DFT results

Q: What does DFT-r2SCAN give for Sr₂ErReO₆ (#225) (remark: 4f levels left out)?
A: The net magnetic moment excluding 4f moments is 2 μB per formula unit, the magnetization μ₀M without 4f moments is 0.17 T and the percentage spin polarisation at E_F without 4f moments is 100.

Task: estimate the DFT-r2SCAN result for PrPdP (#194).
Answer: real part of the dielectric constant at a wavelength of 633 nm 3.9 and ε_2 at 633 nm 17

Q: What does r2SCAN+rVV10 give for PtAlTe₄ (#12)?
A: The electronic DOS at the Fermi energy is 0.37 per eV per atom.

Q: What does r2SCAN+rVV10 give for Sr₂YGeSe₅ (#36)?
A: The V_zz at the Y nucleus is 3.43 ×10²¹ V/m², the Y quadrupolar asymmetry parameter η_Q is 0.74, the V_zz at the Ge nucleus is -8.17 ×10²¹ V/m², the Ge quadrupolar asymmetry parameter η_Q is 0.82, the size of the Ge NMR quadrupolar coupling C_Q is 38.7 MHz and the highest zero-field quadrupole resonance frequency of the Ge nuclei is 6.09 MHz.